First-principles data

hybrid DFT (HSE06) gives the (0001) face of β-Sn3N4 in P63/m (8.6 Å film) an electron affinity of 5.40 eV.